Formula	Case	Theory	Remark	Result
fluorinated monoclinic HfO2(001), with 7.6 bridging F per nm²	O atom (bonded to C, and to Hf of the surface; one of 2 alike) of intact adsorbed Mo(CO)6, coverage 0.95 per nm²	r²SCAN ΔSCF on r²SCAN+rVV10 geometries	not checked against measurements; one of several forms of this termination; the surface is metastable, as it has a lower form	shift in O 1s binding energy from O bonded to C in gaseous hexacarbonylmolybdenum 0.12 eV; initial-state part of the O 1s shift (relative to O bonded to C in gaseous hexacarbonylmolybdenum) 1.14 eV; final-state (screening) part of the O 1s shift (relative to O bonded to C in gaseous hexacarbonylmolybdenum) -1.02 eV
amorphous In2O3	O atom (neighbours In at 2.11 Å (which has 6 O), In at 2.13 Å (6 O), In at 2.20 Å (5 O), In at 2.35 Å (6 O); 2.3 Å from the defect) at an O vacancy (charge +2; the missing O was bonded to 4 In; nearest metals In at 2.1 Å, In at 2.3 Å, In at 2.6 Å, In at 2.7 Å and In at 3.3 Å)	HSE06 ΔSCF on r²SCAN geometries	not checked against measurements; a learned potential made the glass; without the cell's charged background, about 0.2 eV higher per unit of positive charge	O 1s core-level shift (CLS) from the mean O binding energy in the pristine film 0.36 eV
a-InGaO (In:Ga = 1:1)	O atom (of a hydroxyl; neighbours Ga at 2.12 Å (which has 4 O), In at 2.15 Å (6 O), In at 2.24 Å (6 O); H at 0.978 Å; 0.98 Å from the defect) at an O vacancy holding two H (charge +2; as one H on metal and a hydroxyl; the missing O was bonded to 2 In and 2 Ga; nearest metals Ga at 2.0 Å, In at 2.3 Å, Ga at 2.3 Å, In at 3.0 Å and In at 3.3 Å)	HSE06 ΔSCF on r²SCAN geometries	a learned potential made the glass; without the cell's charged background, about 0.2 eV higher per unit of positive charge	O 1s core-level shift (CLS) from the mean O binding energy in the pristine film 1.21 eV
bare (0001)-oriented slab of hexagonal La2O3	surface O atom (bonded to 3 La, and to Si of the adsorbate; 0.6 Å above the adsorbate-free surface's top heavy atom) beside intact adsorbed SiMe2(NMe2)2, surface coverage 0.83 nm⁻²	PBEsol ΔSCF on r²SCAN+rVV10 geometries	its lab check passed, but had no case like this; the substrate's O line converged slowly; a little less sure, as it converged slowly	ΔEB(O 1s) relative to the substrate line 1.19 eV